Calculated properties

post-reaction complex of the ligand exchange SiH2ClCH3 + Al(CH3)3 → SiH2(CH3)2 + Al(CH3)2Cl in the gas phase, singlet by ωB97M-V//ωB97X-D3(BJ) (remark: not checked against measurements) -> enthalpy minus the summed enthalpies of the isolated reactants, all at 298 K -106.7 kJ mol⁻¹
precursor complex in the gas-phase ligand metathesis of TaH2Cl3 with AlH3 giving TaH3Cl2 and AlH2Cl, singlet by r²SCAN-D4//ωB97X-D3(BJ) (remark: not checked against measurements) -> enthalpy minus the summed enthalpies of the isolated reactants, all at 298 K -143.8 kJ mol⁻¹
product complex of the gas-phase ligand exchange MoO2(acac)2 + Zn(C2H5)2 → MoO2(C2H5)(acac) + Zn(C2H5)(acac), singlet; acac: acetylacetonate by ωB97M-V//ωB97X-D3(BJ) (remark: not checked against measurements) -> enthalpy minus the summed enthalpies of the isolated reactants, all at 298 K -108.2 kJ mol⁻¹
the reactant complex of the gas-phase ligand exchange Ir(CH2CHCHCH2)Cp + Al(CH3)3 → Ir(CH2CHCHCH2)(CH3) + Al(CH3)2Cp, singlet by PW6B95-D3(BJ)//ωB97X-D3(BJ) (remark: not checked against measurements) -> enthalpy minus the summed enthalpies of the isolated reactants, all at 298 K -60.2 kJ mol⁻¹
reactant complex of the gas-phase ligand exchange Pt(acac)2 + Al(CH3)2Cl → Pt(acac)Cl + Al(acac)(CH3)2, singlet; acac: acetylacetonate by r²SCAN-D4//ωB97X-D3(BJ) (remark: not checked against measurements) -> enthalpy minus the summed enthalpies of the isolated reactants, all at 298 K -77.8 kJ mol⁻¹
Ti(CH3O)Br3···CH3OH precursor complex on the gas-phase protolysis pathway to Ti(CH3O)2Br2 + HBr, singlet by PW6B95-D3(BJ)//ωB97X-D3(BJ) (remark: not checked against measurements) -> enthalpy minus the summed enthalpies of the isolated reactants, all at 298 K -52.2 kJ mol⁻¹
Zn(C2H5)2···CH3 pre-reaction complex for gas-phase abstraction leading to Zn(C2H4)(C2H5) + CH4, doublet by r²SCAN-D4//ωB97X-D3(BJ) (remark: not checked against measurements) -> enthalpy minus the summed enthalpies of the isolated reactants, all at 298 K -18.1 kJ mol⁻¹
post-reaction complex of the ligand exchange RuHF4 + AlH3 → RuH2F3 + AlH2F in the gas phase, quartet by PW6B95-D3(BJ)//ωB97X-D3(BJ) (ωB97X-V for some structures) (remark: not checked against measurements) -> enthalpy minus the summed enthalpies of the isolated reactants, all at 298 K -207.5 kJ mol⁻¹